{"formula": "LaTiSb3", "sg": "Pbcm, orthorhombic", "case": "temperature: melting, phases: both", "xc": "ab initio molecular dynamics (r2SCAN+rVV10, at a learned potential's melting point)", "volume of the solid at the calculated melting point from ab initio molecular dynamics [Å³/atom]": 28.01}